Simulation summary

With PBEsol, we obtain for Sc2S3 in Fddd (at 1 GPa) a mh* (harmonic average over directions) of 0.414 m₀.
Calculations on K2HgSnS4 in C2 with r2SCAN yield a mh* (harmonic average over directions) of 2.004 m₀.
Calculations on C4H6N6Se3 in C2/c with mBEEF yield a mh* (harmonic average over directions) of 2.101 m₀.
With r2SCAN, we obtain for SnMg3Si2O8 in C2/m a mh* (harmonic average over directions) of 2.409 m₀ and an optical transition energy (median) of 9.085 eV.
With r2SCAN, we obtain for chalcopyrite CdSiAs2 (-2.25% biaxial strain in the (100) plane, other dimensions held) a mh* (harmonic average over directions) of 0.183 m₀, a strain energy of 12.72 meV/atom and a ⟨σ∥⟩ (tension positive) of -3.804 GPa.
Calculations on NaLaHf2O6 in P4/mmm with SCAN (remark: doubtful) yield a mh* (harmonic average over directions) of 1.608 m₀.
Calculations on GeCl2F3I in Cmce with rVV10 yield a mh* (harmonic average over directions) of 1.307 m₀.
Calculations on Al4GaAs5 in I-4m2 (+2% uniaxial strain along [110]) with r²SCAN+rVV10 yield a mh* (harmonic average over directions) of 0.241 m₀.
Calculations on C19Cr2Fe3O19Sb2 in P-1 (-3% uniaxial strain along [010]) with r²SCAN+rVV10 (remark: doubtful) yield a mh* (harmonic average over directions) of 3.926 m₀.
Calculations on C7H4Br2Se in P21/m with r²SCAN+D3(BJ) (remark: doubtful) yield a mh* (harmonic average over directions) of 3.031 m₀.
With PBEsol, we obtain for TaLiO3 in Pnma (at 3 GPa) (remark: doubtful) a mh* (harmonic average over directions) of 3.318 m₀.
Calculations on face-centered cubic Ar (at 4 GPa) with TASK (remark: doubtful) yield a mh* (harmonic average over directions) of 1.932 m₀.